First-principles data

bare Ru(0001), surface Ru atom (bonded to 9 Ru, and to S of the adsorbate; level with the adsorbate-free surface's top heavy atom; one of 2 alike) beside reacted BuSH (split into C4H9S (on Ru) and H (on Ru)), coverage 0.99 per nm² by PBEsol ΔSCF on r2SCAN+rVV10 geometries (remark: its lab check passed, but had no case like this; other products may be lower) → core-level Ru 3d5/2 binding energy (from the Fermi level, calibrated to one measured line) 279.73 eV, core-level Ru 3d5/2 binding-energy shift (relative to the substrate's own line) -0.26 eV
gas-phase reaction vtms → Si(CH2)(CH3)2 + C2H4, vtms: vinyltrimethylsilane, SiC5H12 by rev-vdW-DF2//PBE0-D3(BJ) (remark: not checked against measurements) → reaction enthalpy at 298 K 204.8 kJ/mol
interstitial H in amorphous InGaZnO4 (cooled at 270 K/ps), mean over sites, Fermi level at the conduction band minimum, against ½H2 by HSE06 (relaxed in HSE06) (remark: a learned potential made the glass; not checked against measurements; some of its traps are shallow in r2SCAN, and may ionise in a larger cell) → formation energy (charge -1) 0.34 eV
α-quartz O2Si, (C_O–H_i) defect complex, charge 0, C1 symmetry by DFT (r2SCAN) → bond length C-H (at the defect) 1.086 Å, net spin moment 1 μB
H4HfV2 [I41/a, tetragonal] by DFT (r2SCAN) → lattice constant a 5.393 Å, lattice constant c 7.795 Å
SH on N's site in free-standing monolayer h-BN by hybrid DFT (HSE06) → most stable charge with Fermi level in mid gap 0.00 e, only stable charge 0.00 e
Rh(cyclo[CH2CH2CHCHCH2CHCHCH])(EtCp) adsorbed on Rh(211) by rev-vdW-DF2 (remark: some starts fell apart, so it may be short-lived) → net Bader charge on the adsorbate -0.26 e, work function change on adsorption (one adsorbate per 1.78 nm²) -0.90 eV, highest harmonic wavenumber of the adsorbate 3017 cm-1
first transition state in the aqueous cleavage of the Si-H bond of SiH(SiH3)2-H (a cluster model of silicon) by OH⁻, 4 further explicit waters, etchant at 1 mol/L, associative path; at this point: Si-O forms by B3LYP-D4/C-PCM → Si-H distance (bond to the leaving group) 1.545 Å, magnitude of the imaginary frequency 82 cm-1, Si-O distance (forming bond) 2.177 Å, angle between the forming bond and the bond to the leaving group 176 degrees
amorphous Ga-Zn-O with Ga:Zn = 5:1, Ga atom (bonded to 4 O; 2.91 Å from the defect) at an O vacancy (charge +2; the missing O was bonded to 1 Ga and 2 Zn; nearest metals Ga at 2.3 Å, Zn at 2.9 Å, Ga at 2.9 Å, Zn at 2.9 Å and Ga at 3.3 Å) by LAK on r2SCAN geometries (remark: such values missed their lab check; a learned potential made the glass) → quadrupole coupling C_Q of ⁷¹Ga 20.1 MHz
bare (001) face of TiSi2 in the C54 structure (Strukturbericht notation), reaction MoCl5 → MoCl4* + Cl* at a full inhibitor layer of trimethoxy(propyl)silane (bound by Si(nPr)(OMe)3 → SiC5H13O2* + CH3O*; 1.3 per nm²), 1.57 nm² cell by rev-vdW-DF2//r2SCAN+rVV10 (remark: not checked against measurements; an unconfirmed saddle; other bonds change too; the inhibitors move aside, over an unknown barrier; the slab has a lower form) → transition-state energy (relative to the separated reactants) -4.93 eV, shift of the transition-state energy by the inhibitor (inhibited less uninhibited surface, each at its best site) 1.87 eV
monoclinic polymorph of HfO2 (space group P21/c), clamped to the polar phase's (001) plane at -1% biaxial strain, in its own lowest orientation by RPA@r2SCAN on r2SCAN+rVV10 geometries (remark: not checked against measurements) → energy relative to the polar Pca21 film -34.5 meV per formula unit
otherwise H-covered Si(001) with a (2×1) reconstruction, reaction Cl* + H* → HCl(g) (recombinative desorption) at facing atoms of two dimer rows (Si-Cl and Si-H), 2.36 nm² cell by r2SCAN+rVV10 (remark: not checked against measurements) → reaction energy (to the separated products) 3.19 eV
clean (111) facet of Cu, H2O adsorbed on a full inhibitor layer of benzotriazole (bound by benzotriazole → C6H4N3* + ½ H2; 4.7 per nm²), 1.48 nm² cell by RPBE//r2SCAN+rVV10 (remark: r2SCAN+rVV10 missed its lab check on layers' densities and losses; includes a rearrangement of the surface) → molecular adsorption energy (negative if bound) 0.25 eV
the aqueous cleavage of the Si-O bond of SiH(OH)2-OSiH3 (a cluster model of hydrogen silsesquioxane) by OH⁻, 3 further explicit waters, etchant at 1 mol/L, associative path by ωB97M-V/SMD//B3LYP-D4 (remark: this method missed its lab check) → Gibbs energy of the reactant complex relative to the separated reactants (25 °C) -14.8 kJ/mol, Gibbs energy of the first transition state relative to the separated reactants (Si-O forms, 25 °C) 36.7 kJ/mol, Gibbs energy of the intermediate relative to the separated reactants (adduct, 25 °C) 5.5 kJ/mol, Gibbs energy of the second transition state relative to the separated reactants (Si-O breaks, 25 °C) 16.7 kJ/mol, Gibbs energy of the product complex relative to the separated reactants (25 °C) -13.0 kJ/mol
lone bismuth atom on a free-standing one-layer 1H-WSe2 membrane with a top-side Se vacancy dimer, where it lands from above, in a periodic sheet of 79 atoms by r2SCAN+rVV10 → highest filled level relative to the vacuum (on the atom's side) -5.22 eV, lowest empty level relative to the vacuum (on the atom's side) -4.88 eV
clean TiN(100), reaction [C2H3O2]* + Mo(cht)(CO)3 → [C2H3O2]Mo(cht)(CO)2* + CO (Mo(cht)(CO)3 = tricarbonyl(cycloheptatriene)molybdenum) at a full inhibitor layer of acetic acid (bound by AcOH → C2H3O2* + ½ H2; 5.6 per nm²), 1.78 nm² cell, gas at 10 Pa by transition-state theory on r2SCAN+rVV10 (remark: not checked against measurements; from a constrained structure, not a true saddle; the final products' energy is unknown; with estimated vibrations) → log10 of the net rate per site in s⁻¹, ignoring competing reactions (150 °C) -48.5, log10 of the net rate per site in s⁻¹, ignoring competing reactions (250 °C) -39.9, log10 of the net rate per site in s⁻¹, ignoring competing reactions (350 °C) -34.0
dissociative ionization channel Fe(allyl)(g) + e⁻ → Fe⁺(g) + allyl(g) + 2 e⁻ by PBE0-D3(BJ)//ωB97X-D3(BJ) (remark: not checked against measurements; a ground state's spin is unsure) → thermochemical threshold energy at 0 K 9.10 eV
Ge (Fd-3m) doped with 1.85 at.% substitutional Sb (8.1×10²⁰ cm⁻³), periodic array of neutral dopants, at the undoped r2SCAN lattice, no spin-orbit coupling, conduction band edge taken at L by HSE06 on r2SCAN geometries (remark: not checked against measurements) → Fermi level above the conduction band edge (undoped host with as many electrons in rigid bands) 0.428 eV, density of states at the Fermi level (undoped host with as many electrons in rigid bands) 5e+21 per eV per cm³
dissociation of adsorbed SiCl3I into SiCl2I* and Cl* on Si-terminated NbSi2(10-12) by rev-vdW-DF2 (remark: not checked against measurements) → reaction energy (each species adsorbed separately) -1.40 eV
amorphous Ga-Zn-O with Ga:Zn = 1:5, Zn atom (neighbours O at 1.88 and 1.92 Å; nearest metal Zn at 2.70 Å; 1.5 Å from the defect) with the most spin in its sphere at an O vacancy (charge +1; the missing O was bonded to 1 Ga and 2 Zn; nearest metals Zn at 1.5 Å, Zn at 1.8 Å, Ga at 2.9 Å, Zn at 3.0 Å and Zn at 3.5 Å) by HSE06 on r2SCAN geometries (remark: not checked against measurements; a learned potential made the glass; it may ionize in a larger cell; the isotropic part lacks core polarization; this form is never the stable one in HSE06) → isotropic ⁶⁷Zn hyperfine coupling 511 MHz, principal ⁶⁷Zn hyperfine value (smallest in size) 500 MHz, principal ⁶⁷Zn hyperfine value (middle in size) 502 MHz, principal ⁶⁷Zn hyperfine value (largest in size) 530 MHz
amorphous Si3N4 with 4.3 NH2 and 4.3 NH per nm², reaction [CH3O3S]* + MoCl5 → Cl* + [CH3O3S]MoCl4 at a full inhibitor layer of methanesulfonic acid (bound by MeSO3H + NH2* → CH3SO3* + NH3; 3.4 per nm²), less one molecule per cell,, 1.16 nm² cell, gas at 10 Pa by transition-state theory on HSE06-D3(BJ)//r2SCAN+rVV10 (remark: not checked against measurements; from a constrained structure, not a true saddle; its edge-sharing tetrahedra may be unusually reactive; one patch of a glass that a learned potential made; the slab has a lower form; with estimated vibrations) → log10 of the rate constant of the reaction from the adsorbed state in s⁻¹ (400 °C) -10.2
4H-CSi, Sc_C defect, 4H polytype, hexagonal (h) C site, charge +1, Sc relaxed off the site, like an interstitial beside a vacancy, no free-carrier scattering, 1e20 defects/cm³, averaged over directions by HSE06 (partly with r2SCAN force constants) + T-matrix and Boltzmann transport (remark: the same calculation in r2SCAN missed its lab check on dopants that give free carriers; the defect's scattering is probably a little low; from a small supercell, whose images affect the defect strongly) → lattice thermal conductivity at 300 K (with only the defect's force-constant change) 210 W/(m K)
amorphous In-Ga-Zn oxide (In:Ga:Zn = 1:1:4), Zn atom (neighbours O at 2.00, 2.02 and 2.03 Å; H at 1.64 Å; nearest metal Zn at 3.08 Å; 1.64 Å from the defect) at interstitial H (charge -1; as H on metal; nearest metals Zn at 1.6 Å, Zn at 1.8 Å, In at 2.9 Å, Zn at 3.0 Å and In at 3.3 Å) by LAK on r2SCAN geometries (remark: such values missed their lab check; a learned potential made the glass; usually not the lowest form at this charge) → quadrupole coupling C_Q of ⁶⁷Zn 9.6 MHz, field-gradient asymmetry η 0.79
layer of N adatoms on the Al-terminated (110) surface of Al3Ti, 1.4 nm² cell by RPBE//rev-vdW-DF2 (remark: not checked against measurements; lies above a mixture of thinner and denser layers in rev-vdW-DF2) → mean formation energy per adsorbate (2.1 per nm², against N2(g)) -0.86 eV, mean formation energy per adsorbate (4.3 per nm², against N2(g)) -0.76 eV
MoF5 + SiI3 → MoF4 + SiFI3 reaction with all species adsorbed on the Si-terminated (112) surface of the tetragonal phase of MoSi2 by harmonic transition-state theory on RPBE//rev-vdW-DF2 (remark: only an estimate, as no saddle converged) → log10 of the forward rate constant in s⁻¹ (200 °C, per site at unit coverages) -14.0, log10 of the forward rate constant in s⁻¹ (300 °C, per site at unit coverages) -9.1, log10 of the forward rate constant in s⁻¹ (400 °C, per site at unit coverages) -5.7
beta-Ga2O3 [C2/m, monoclinic], C_i defect, net spin 0 μB at charge +2 and 1 μB at charge +1 by hybrid DFT (HSE06) (remark: one charge is never the lowest (negative U); from an extrapolated curve; such barriers missed their lab check, and real ones can be far lower) → classical capture barrier from the configuration-coordinate curves (electron capture at charge +2) 0.18 eV, Marcus capture barrier (electron capture at charge +2) 0.18 eV
interstitial B at the coincidence interface of Si-terminated CoSi2(111) with β-Si3N4(0001), one solute atom per 0.49 nm², matched at 4:1 surface cells, rotated by 0°, Si3N4 strained by -1.2% and -1.2% by DFT (PBEsol) (remark: not checked against measurements; an idealized interface, with no sites tried inside the Si3N4) → segregation energy from an interstitial site in bulk CoSi2 (negative if bound) (most stable site) -1.20 eV
single S adsorbate per surface cell on the (110) surface of CsCl-type RuAl, 101 Å² surface cell by LAK + Boltzmann transport (remark: the same calculation in r2SCAN missed its lab check on pure metals) → diffuseness 1 - p of electron scattering (share of drift momentum lost, 0 if specular) 0.600, added resistivity times thickness per surface of a thick film (averaged over current directions) 6.57 μΩ cm nm, added resistivity times thickness per surface of a thick film (current along [001]) 2.44 μΩ cm nm, added resistivity times thickness per surface of a thick film (current along [1-10]) 10.70 μΩ cm nm, diffuse-scattering cross-section per defect 19.3 Å², rise in resistivity times thickness over the clean surface's, scaled to one defect per nm² 2.11 μΩ cm nm
Mo(110) surface with a 1/2 ML (2×1) oxygen overlayer in threefold sites, surface O atom (bonded to 3 Mo, and to Si of the adsorbate; 0.1 Å above the adsorbate-free surface's top heavy atom) beside intact adsorbed SiMe2(NMe2)2, coverage 0.89 per nm² by r2SCAN ΔSCF on r2SCAN+rVV10 geometries (remark: its lab check passed, but had no case like this) → core-level O 1s binding energy (from the Fermi level, calibrated to one measured line) 530.87 eV
AlCu (310) surface [C2/m, monoclinic], outer planes as cut: Cu/Al/Cu/Cu at depths of 0.0/0.3/0.6/0.8 Å, axes: 12.1 × 4.1 × 6.9 Å by rev-vdW-DF2 (remark: not checked against measurements) → work function 4.7 eV
gas-phase dissociative ionization e⁻ + ReO3Me → ReO2Me + O⁺ + 2 e⁻ by CCSD(T)//ωB97X-D3(BJ) (remark: not checked against measurements) → thermochemical threshold energy at 0 K 20.06 eV
intermediate structure in the gas-phase conversion of RhCl(PF3)2 and SiH4 into RhH(SiH3)Cl(PF3)2 by oxidative addition, singlet, with both the old and the new bonds by PBE0-D3(BJ)//ωB97X-D3(BJ) (remark: not checked against measurements) → enthalpy at 298 K relative to the separated reactants -83.8 kJ/mol